crystal, case, method, Rh-C distance in the transition state (breaking bond) [Å], magnitude of the transition state's imaginary frequency (rigid slab) [cm-1], net Bader charge on the adsorbate in the transition state [e], zero-point correction to the forward barrier [eV]
step Rh(acac)(CO)2* → Rh(acac)(CO)* + CO* on an Rh(211) slab carrying 5.6 preadsorbed CH3 per nm², "1.78 nm² cell, acac: acetylacetonate", rev-vdW-DF2, 2.49, 182, -0.73, -0.03